Computed values

compound & space group & system & functional & remark & result \\
\hline
orthorhombic CaPdAs$_2$(0 0 1) & Cmcm & 4.6 Å slab & optB88-vdW & - & average DOS within approximately ±0.2 eV of the Fermi level 0.564 states/eV per atom \\
rhombohedral KTiS$_2$(11$\bar{2}$0) & R3m & 7.1 Å slab & GGA-PBEsol & - & average DOS within approximately ±0.2 eV of the Fermi level 0.635 states/eV per atom \\
Pd$_8$Te & - & thin film exposing the (110) face, around 12 angstroms thick, outermost palladium swapped out for platinum & HSE & - & average DOS within approximately ±0.2 eV of the Fermi level 0.690 states/eV per atom \\
tetragonal Mg$_7$InSn$_2$(1 0 0) & I4/mmm & 7.2 Å slab & MS-B86bl & - & average DOS within approximately ±0.2 eV of the Fermi level 0.298 states/eV per atom \\
hexagonal FeCo$_7$(11$\bar{2}$0) & P$\bar{6}$m2 & 6.1 Å slab & r²SCAN & doubtful: the cells may differ in a second way, such as a distortion that only some of them made, so their differences needn't come from the stated change & average DOS within approximately ±0.2 eV of the Fermi level 0.724 states/eV per atom \\
tetragonal Nb$_4$Mo$_3$Cr(1 1 0) & P4/mmm & 11.2 Å slab & SOGGA & - & average DOS within approximately ±0.2 eV of the Fermi level 0.915 states/eV per atom \\
tetragonal Hf$_3$Zn$_2$(1 1 0) & P4/mmm & 6.8 Å slab & WC & - & average DOS within approximately ±0.2 eV of the Fermi level 1.003 states/eV per atom \\
VTi3C3N & R3m & (11-20) surface, 7.5 Å film & GGA-PBEsol & - & average DOS within approximately ±0.2 eV of the Fermi level 0.372 states/eV per atom \\
BaZn2Al & R3m & (11-20) surface, 4.3 Å film & vdW-DF-cx & doubtful & average DOS within approximately ±0.2 eV of the Fermi level 0.968 states/eV per atom \\
monoclinic Ni$_2$Sn$_2$Sb & P2$_1$/m & - & r2SCAN-L & - & average DOS within approximately ±0.2 eV of the Fermi level 0.425 states/eV per atom \\
orthorhombic hafnium monoboride & Cmcm & - & HISS & - & average DOS within approximately ±0.2 eV of the Fermi level 0.303 states/eV per atom; average v$_F$ 6.957 10⁵ m/s \\
tetragonal WMoPt$_4$ & P4/mmm & - & HSE & - & average DOS within approximately ±0.2 eV of the Fermi level 0.550 states/eV per atom \\